DFT results

silicon, interstitial Ir, charge 0, spin 1/2, about Cs symmetry, nucleus: Si with 4 Si at 2.36 to 2.37 Å, 5.95 Å from the atom with the most spin, mean of 2 alike
functional: DD-PBE0 on HSE06 geometries
remark: the isotropic part lacks core polarization
isotropic ²⁹Si hyperfine coupling a: -9.83 MHz
axial ²⁹Si hyperfine coupling b (A∥ = a + 2b): -2.06 MHz

4H-SiC (P63mc), F on C's site, 4H polytype, charge +2, spin 1/2, on the quasi-cubic site of C, about Cs symmetry, nucleus: Si with 4 C at 1.88 to 1.92 Å, 2.9 Å from the atom with the most spin, mean of 2 alike
functional: r2SCAN on HSE06 geometries
remark: this charge is never the stable one; the isotropic part lacks core polarization
isotropic ²⁹Si hyperfine coupling a: -17.5 MHz
axial ²⁹Si hyperfine coupling b (A∥ = a + 2b): -0.80 MHz